Formula; Symmetry; System; experiment; Method; Remark; Result
Ag1 Li1 O6 Ta2; R32; -; -; DFT (LDA); -; elastic-constant Debye temperature T_D 428.9 K
titania(B); -; (001) surface plane, 12.5 Å film; TiO2 (rutile, P42/mnm): mean surface energy = 2.2 J/m² (surface enthalpy); DFT (PBEsol); -; specific surface energy 0.56 J/m^2
Ni2 Pt1; P-3m1; neutral point defect Pt_Ni, 27-atom cell; -; DFT (PBE); -; "electronic density of states near the Fermi level (within about 0.4 eV) 1.428 states/eV per atom; spin polarisation of the electronic states near the Fermi level -60.64 %; net μ_spin per cell 14.78 Bohr magnetons; maximum spin magnetic moment on a single atom 0.779 Bohr magnetons"
hexagonal lanthana (001) surface; P-3m1; 12.1 Å film; La2O3 (C-form, Ia-3): optical gap = 5.6 eV (film, onset of strong absorption, UV absorption edge); hybrid DFT (HSE06); -; calculated minimum direct band gap 5.565 eV
MoOSe; P213; In substituting for Mo, 12.5% In; -; PW91; -; electronic density of states near the Fermi level (within about 0.4 eV) 0.701 states/eV per atom
Na1 Sb1 Se1 Te1; Pmn21; -; -; PBE+D3(BJ); -; calculated bandgap energy 0.27 eV
alpha-molybdenum disilicide (001) surface; -; 11.8 Å film; -; DFT (LDA); doubtful: it includes the strain energy of another functional's geometry; specific surface energy 2.62 J/m^2
Li3Bi; P63/mmc; (0001) surface, 8.5 Å film; -; DFT (PBEsol); -; CBM depth below vacuum 2.18 eV
ordered Si0.5Ge2.5N4; R-3m; -; -; PBEsol+D3; doubtful: it includes the strain energy of another functional's geometry; formation energy referenced to the Fd-3m phases of Ge3N4 and Si3N4 1.212 meV/atom
Mg5 O6 Zn1 (100) surface; C2/m; 9.0 Å film; -; PW91; -; CBM depth below vacuum 2.52 eV
Ga1 In1 P1 Sb1; R3m; -; -; DFT (PBE); -; calculated bandgap energy 0.00 eV
Bi1 Cu1 O1 Se1; P4/nmm; -; -; hybrid DFT (HSE06); -; calculated minimum direct band gap 1.470 eV